{"formula": "C14 HfAl2", "sg": "P63/mmc", "case": "DFT-r2SCAN optimised crystal structure", "xc": "LAK + Boltzmann transport with a constant mean free path", "remark": "the same calculation in r2SCAN missed its lab check", "apparent carrier density 1/(e·abs(⟨RH⟩)) at 295 K [×10²² cm⁻³]": 1.83, "Hall mobility per nm of mean free path at 295 K [cm² V⁻¹ s⁻¹]": 0.852}
{"formula": "CoSi2", "sg": "Fm-3m", "case": "free-standing 1.13 nm thick (110) film, 6 atomic layers", "xc": "PBEsol on rescaled r2SCAN geometries", "remark": "not checked against measurements", "energy per atom relative to the bulk crystal at 0 K [eV/atom]": 0.273, "excess energy per unit nominal surface area at 0 K [J/m2]": 1.97}
{"formula": "amorphous InGaZnO4 (a-InGaZnO4)", "case": "O atom (bonded to 3 In; 3.17 Å from the defect) at an O vacancy (charge 0; the missing O was bonded to 2 In and 1 Ga; nearest metals Ga at 1.7 Å, In at 1.9 Å, In at 2.7 Å, In at 3.5 Å and In at 3.6 Å)", "xc": "HSE06 on r2SCAN geometries", "remark": "such values missed their lab check; a learned potential made the glass", "C_Q (e²qQ/h) of ¹⁷O [MHz]": 5.66}
{"formula": "OH-terminated amorphous Al2O3 (7.2 OH nm⁻²)", "case": "tetrakis(dimethylamido)molybdenum adsorbed on a full inhibitor layer of bis(dimethylamino)dimethylsilane (bound by SiMe2(NMe2)2 + H* → SiC4H12N* + C2H7N; 1.8 per nm²), lateral cell area: 1.11 nm²", "xc": "rev-vdW-DF2//r2SCAN+rVV10", "remark": "not checked against measurements; one patch of a glass that a learned potential made; the slab has a lower form", "E_ads of the molecule (negative = bound) [eV]": -0.56}